Computed values

Compound	Space group	System	Functional	Remark	Result
Ca3In2O6	No. 139	-	LAK	-	calculated energy band gap 1.81 eV
BeZn5S4Te2	No. 156	-	r2SCAN	-	calculated energy band gap 0.81 eV
PdNi5	No. 189	-	PET-OMat-S (machine-learned potential)	without LO-TO splitting	highest Γ-point phonon frequency 270 1/cm
PoAsBr	No. 156	-	PET-MAD-S 1.6+D3(BJ) (machine-learned potential)	-	V/N 29.2 Å^3/atom
Sc4PdPt2Ga	No. 166	-	PBEsol	-	DOS within ~0.2 eV of EF 0.612 states/eV per atom; Hill shear modulus 39.50 GPa; Hill Young's modulus EH 107.4 GPa; C11 194.2 GPa; C12 100.2 GPa; C13 87.81 GPa
AgAlSiTe2Se2	C2	C2 order with 100% unlike pairs	HSE06	-	lattice parameter along the a axis 8.447 Å; unit cell dimension b 10.73 Å; c 5.920 Å; theoretical density 4.873 g/cm3; average distance from each atom to its closest neighbor 2.440 Å
wurtzite GeC	No. 186	-	GAM	-	energy relative to the R3m phase 4.48 meV/atom
Ba2DyBiO6	No. 225	at 4 GPa	rMS-RPBEl	-	DOS within ~0.2 eV of EF 0.338 states/eV per atom; spin polarization around the Fermi energy -98.28 %; max. atomic spin moment ms 4.852 Bohr magnetons